## BiRuO4 (space group P21/c)
r2SCAN meta-GGA results
E_f: -1.20 eV atom⁻¹

## PdTeI2 (space group P-1, triclinic)
r2SCAN+rVV10 results
net magnetic moment μ: 0.00 μB/atom

## Hf4PdC3 (space group R-3m), compare: mixture
RPBE results
GGA-RPBE energy gap: 0.00 eV

## BeGeP2 (space group I-42d, tetragonal)
full matrix elements in PBEsol, on HSE06's bands results
full-matrix-element hole mobility: 420 cm2/V·s

## MnIn2F6 (space group Imma, orthorhombic)
r2SCAN+rVV10 results
ρ_calc: 4.03 g/cc
energy above the convex hull of competing phases: 64 meV per atom
cohesive energy: 4.16 eV atom⁻¹

## NiAs-type nickel bismuthide
r2SCAN meta-GGA results
remark: with spin-orbit coupling
energy above the convex hull of competing phases: 85 meV per atom

## GaSiTe (space group R-3m)
r2SCAN+D4 results
V/N: 26.7 Å³ per atom

## Y2SCl2 (space group R-3m, rhombohedral)
isotropic Eliashberg theory in PBEsol results
superconducting critical temperature Tc from the isotropic Eliashberg equations: 1.3 K

## alpha-selenium(IV) oxide
DD-r2SCANH with spin-orbit coupling results
excess of the smallest direct bandgap over the fundamental bandgap at the DD-r2SCANH level: 0.25 eV

## Li2SrSiTe4 (space group I-42m, tetragonal)
HSE06 hybrid DFT results
calculated smallest direct band-gap energy Eg,dir: 1.26 eV

## Sr14Nb6O29 (space group P1, triclinic)
r2SCAN+rVV10 results
V/N: 14.6 Å³ per atom

## γ-titanium monoaluminide
r2SCAN, for the best-conducting or the mean polarisation results
remark: above a zero of ε1 at 1.44 eV that is too damped to count
energy of the first plasmon for the polarisation of highest conductivity or averaged over polarisations: 16.93 eV